Simulation summary

When vacancy-mediated migration of beryllium in Ni3Si (No. 221) (substituting for Ni, as a complex with a vacant Ni site) is calculated with optB86b-vdW on r2SCAN geometries (remark: not checked against measurements; an upper bound; activation energies built on it missed their lab check), the activation energy for migration in three dimensions is 0.96 eV and the energy of the highest solute–vacancy exchange transition state above the lowest-energy solute–vacancy pair is 0.82 eV.
When one O2 molecule on a pristine isolated InSe monolayer (physically adsorbed) is calculated with rev-vdW-DF2 on r2SCAN+rVV10 geometries (remark: the molecule can also react with the sheet), the total magnetization is 2 μB.
When an H atom (neighbours In at 1.85 Å (which has 5 O), In at 2.19 Å (5 O); nearest O at 2.61 and 2.73 Å) at an O vacancy holding one H (charge +1; as H on metal; the missing O was bonded to 3 In; nearest metals In at 2.1 Å, In at 2.3 Å, In at 2.5 Å, In at 3.1 Å and In at 3.2 Å) in amorphous multicomponent oxide with In, Ga and Zn cations in a mole ratio of 4:1:1 is calculated with r2SCAN (remark: such values missed their lab check, which had only other elements; a learned potential made the glass), the C_Q(²H) is 0.038 MHz and the ηQ is 0.46.
We ran r2SCAN+rVV10 on initially bare wurtzite ZnO(10-10) after substituting 2 Br for each of 1.5 O per nm² (in-plane supercell area: 1.34 nm2) (remark: a rebuilt layer, which a real surface needn't reach) and found that its mean Bader charge of lifted surface Zn bonded to 2 Br from the added atoms, before modification is 1.24 e and its mean Bader charge after the modification, lifted surface Zn bonded to 2 Br of the added atoms is 1.16 e.